Ga2TeSe2(010) surface [#9] by r²SCAN → ionization potential 5.02 eV
NaY2F7 [R-3m], (01-12) surface by r²SCAN → ionization potential 9.05 eV
Zn2VN3 [Cmc21], (100) surface by r2SCAN+rVV10 → ionization potential 5.47 eV
BaCa2MgSi2O8 [P-3], (0001) surface by r²SCAN → ionization potential 5.77 eV
orthorhombic GaFeO3(010) surface by r2SCAN+U → ionization potential 6.80 eV
K3NaS2O8(11-20) surface [#164] by r2SCAN+rVV10 → ionization potential 6.49 eV
GeAs4O12(110) surface [#60] by r²SCAN → ionization potential 9.08 eV
InBi3O6(110) surface [#36] by r²SCAN → ionization potential 5.76 eV
In3AgSb2Se2(001) surface [#115] by r2SCAN+rVV10 → ionization potential 5.57 eV
MgCdZn2Se4 [I-42m], (102) surface by r²SCAN → ionization potential 6.10 eV
Ta2Ra2O7(010) surface [#63] by r²SCAN → ionization potential 7.07 eV
Ta2ThO7(20-1) surface [#12] by r2SCAN+rVV10 → ionization potential 7.38 eV
rhombohedral Al4C3(0001) surface [#166] by r²SCAN → ionization potential 4.13 eV
Sr2GeO4(02-21) surface [#164] by r²SCAN → ionization potential 5.26 eV
ScSbTe3 [Pnma], (001) surface by r2SCAN+rVV10 → ionization potential 5.12 eV
Ba3Li4As4(110) surface [#71] by r²SCAN → ionization potential 2.47 eV
Ga2NiO4(001) surface [#74] by r2SCAN+U → ionization potential 8.09 eV
BaLi2Si(101) surface [#59] by r²SCAN → ionization potential 2.72 eV
BiNaSe2(10-14) surface [#166] by r2SCAN+rVV10 → ionization potential 5.03 eV
BaLiSb(10-10) surface [#194] by r²SCAN → ionization potential 3.29 eV
SrSeO4 [Pbcn], (001) surface by r²SCAN → ionization potential 7.57 eV
Ga2Sr2S5(100) surface [#61] by r²SCAN → ionization potential 5.40 eV
SrCu2O2 [I41/amd], (100) surface by r²SCAN → ionization potential 3.79 eV
ScCuSrTe3(101) surface [#62] by r²SCAN → ionization potential 4.83 eV